cubic NaRa₂O₆Br (space group #225) by DFT (PBEsol) → cell volume per atom 14.3 Å³/atom
rhombohedral NaAgN₂O₆ (space group #148) by DFT (r2SCAN) → cell volume per atom 12.4 Å³/atom
cubic copper nitride, -1.5% axial strain in the [111] direction by r²SCAN+rVV10 (remark: doubtful: the gap is so narrow that the bands may be crossed or inverted) → computed band-gap energy 0.08 eV [experiment: unstrained Cu3N (Pm-3m): band gap = 1.75 eV]
tetragonal ordered Mg₀.₂Zn₀.₈Se (space group #119) by DFT (r2SCAN) → crystal density 4.827 g/cc, mean nearest-neighbour distance 2.469 Å, unit-cell edge length a 4.041 Å, lattice constant c 28.68 Å, average distance from the Se site to its 4 nearest neighbors 2.478 Å